DFT results

Ba2YZrO6 (#12) by r2SCAN meta-GGA → d ln M/d ln V 0.50, bulk modulus (K) 122 GPa
FeRuP (#62) by r2SCAN meta-GGA → d ln M/d ln V 2.81, bulk modulus (K) 211 GPa
SrMg2Ni9 (R-3m) by r2SCAN meta-GGA → d ln M/d ln V 1.49, bulk modulus (K) 129 GPa
WMoMn2P4 (#187) by r2SCAN meta-GGA → d ln M/d ln V 1.93, bulk modulus (K) 146 GPa